First-principles data

| crystal | space group | system | functional | remark | result |
|---|---|---|---|---|---|
| MoTiS3Te | P3m1 | Sb substituting for S (site 1 of 3), 8.33% Sb | PBE+D3(BJ) | - | unit-cell parameter a 3.291 Å; unit cell dimension c 12.56 Å; ⟨d⟩ from the doped site to its 3 NNs 2.739 Å; volume change per atom 2.247 % |
| cubic Fe₄N | Pm3̄m | O_N defect, 25% O | DFT-PBEsol | doubtful | unit-cell parameter a 3.743 Å; volume change per atom 3.558 % |
| Li2HfO3 | C2/m | Nb substituting for Hf, 25% Nb | DFT (LDA) | - | unit-cell parameter a 9.307 Å; b 4.114 Å; unit cell dimension c 3.142 Å; ⟨d⟩ from the doped site to its 6 NNs 2.033 Å; volume change per atom -0.856 % |
| rhombohedral Sc₂Te₃ | R3̄m | - | PBE+D3(BJ) | - | unit-cell parameter a 4.062 Å; unit cell dimension c 29.85 Å |